Computed values

Q: What does HSE06 on r2SCAN+rVV10 geometries give for antipolar o-HfO2 (Pbca) with Ce substituted at 12.5% of the cation sites (Hf28Ce4O64 SQS supercell, one configuration, matched to the polar phase's (111) plane at 0% biaxial strain, own lowest-energy orientation) (remark: not checked against measurements)?
A: The highest filled level relative to the polar Pca21 film's (aligned at the anions) is -0.10 eV and the lowest empty level relative to the polar Pca21 film's (aligned at the anions) is -0.01 eV.

Q: What does rev-vdW-DF2 give for Co(iPr-dad)2 adsorbed on Si-terminated CoSi2(111) precovered with 6.1 Co per nm² (1.49 nm² cell, iPr-dad: 1,4-diisopropyl-1,4-diazabutadiene)?
A: The Co-C bond length within the adsorbate is 2.08 Å, the Co-H bond length within the adsorbate is 1.67 Å, the C-H bond length within the adsorbate is 1.19 Å and the longest Co-N bond length within the adsorbate is 1.95 Å.

Q: What does HSE06 give for the complex formed by substitutional calcium on the gallium site and substitutional indium on the gallium site in beta-gallium oxide (C2/m) (charge +1, spin 1, on the Ga site with 6 O at a mean 2.00 Å and the Ga site with 6 O at a mean 2.00 Å, about C1 symmetry, nucleus: Ga with 4 O at 1.80 to 1.90 Å, 3.88 Å from the atom with the most spin) (remark: the isotropic part lacks core polarization)?
A: The principal ⁶⁹Ga hyperfine value (smallest in size) is -36.6 MHz, the principal ⁶⁹Ga hyperfine value (middle in size) is -38.9 MHz and the principal ⁶⁹Ga hyperfine value (largest in size) is -40.2 MHz.

Q: What does PBE0-D3(BJ)//ωB97X-D3(BJ) give for the insertion HfI4(g) + GeH2(g) → Hf(GeH2I)I3(g) (remark: the same calculation in ωB97M-V missed its lab check on transition metals' reaction enthalpies; the bond is only partly broken in the product)?
A: The reaction enthalpy at 298 K is -131.8 kJ/mol.

Task: estimate the r2SCAN ΔSCF on HSE06 geometries result for a Si atom (bonded to 4 C at 1.87 to 1.90 Å; 5.8 Å from the defect's centre; 6.4 Å into the 4H-SiC from the interface at the C face (000-1) of 4H-SiC) at interstitial H (charge +1; 4.5 Å into the 4H-SiC from the interface at the Si face (0001) of 4H-SiC) in a stack of model 3 of the polar SiO2/4H-SiC interfaces (remark: atoms' shifts narrowly missed their lab check; one small model of the interface; the frozen core made Si's shifts 12% too large in test molecules).
Answer: core-level Si 2p binding-energy shift (relative to the same atom without the defect) 0.27 eV

Q: What does RPBE on rescaled r2SCAN geometries give for a freestanding 1.25-nm-thick (110)-oriented thin film of PtAl2 (platinum dialuminide) (Fm-3m) (6-atomic-layer film with current flowing along [001] at 300 K) (remark: not checked against measurements)?
A: The ballistic conductance per width (Fermi level shifted by -0.2 eV) is 12.9 G₀/nm, the ballistic conductance per width (Fermi level shifted by -0.1 eV) is 12.8 G₀/nm, the ballistic conductance per width (Fermi level shifted by +0.1 eV) is 11.3 G₀/nm and the ballistic conductance per width (Fermi level shifted by +0.2 eV) is 10.4 G₀/nm.

Task: estimate the r2SCAN+rVV10 result for the band of the Hf-N stretch of N bonded to two C and Hf (mixed with the skeletal bend at N bonded to two C and Hf; N-C stretch of CH2 bonded to C and N; the lower in wavenumber of 2 such; 2 modes per cell) at the reacting site before the step O-H* + O-Hf(NEtMe)3* → (O)2Hf(NEtMe)2* + HNEtMe (earlier: Hf(NEtMe)4 binds at O-H and loses NEtMe as HNEtMe) on SiO2 (amorphous, surface OH: 4.1 nm⁻²) (in-plane cell area of 1.5 nm²) (remark: not checked against measurements; one small patch, and a learned potential made the glass).
Answer: infrared intensity (per cell, field normal to the surface) 2.8 km/mol

Task: estimate the ωB97M-V without VV10//ωB97X-D3(BJ) result for gaseous MoCl5(OSiMe3) (name: pentachloro(trimethylsiloxo)molybdenum).
Answer: dipole moment 5.66 D

Task: estimate the rev-vdW-DF2 result for Pd_Mo in Mo3Si(110) (Si-terminated, site depth 4.1 Å) (remark: this method missed its lab check on pure metals).
Answer: substitution energy (Pd taken from solid Pd, Mo returned to solid Mo) 1.25 eV

Q: What does r2SCAN+rVV10 give for the reaction Se-Se + HCl → Se-Cl + H-Se of one molecule with one Se-Se bond in As2Se3 with an amorphous structure (at one 2.35 Å bond picked for a low transition state and for a low product, with the attacked Se bonded to 1 Se and 1 As, and the leaving Se to 1 Se and 1 As at an angle of 92° to the bond) (remark: a learned potential made the glass; the highest of 2 saddles)?
A: The zero-point correction to the transition-state energy (relative to the free gas and the empty glass) is -0.01 eV.

Q: What does HSE06 on r2SCAN geometries give for a Ga atom (with a share of the trapped electrons; neighbours O at 1.82, 1.88 and 1.93 Å; nearest metal Ga at 2.44 Å; 5.41 Å from the defect) at interstitial H (charge -1; as a hydroxyl; nearest metals Ga at 2.4 Å, Zn at 2.5 Å, Zn at 2.7 Å, Ga at 3.2 Å and Ga at 3.2 Å) in amorphous ternary oxide containing gallium and zinc in a mole ratio of 2 to 1 (remark: such values missed their lab check; a learned potential made the glass; metals trap two of the electrons)?
A: The quadrupole coupling C_Q of ⁷¹Ga is 16.5 MHz and the field-gradient asymmetry η is 0.87.

Task: estimate the LAK on r2SCAN geometries result for a Zn atom (bonded to 4 O; to 5 O without the defect; 3.13 Å from the defect) at an O vacancy holding one H (charge +1; as H on metal; the missing O was bonded to 4 In; nearest metals In at 2.0 Å, In at 2.4 Å, In at 2.5 Å, In at 2.7 Å and Zn at 3.1 Å) in amorphous In-Zn oxide (In:Zn = 5:1) (remark: such values missed their lab check; a learned potential made the glass).
Answer: quadrupole coupling C_Q of ⁶⁷Zn 45.5 MHz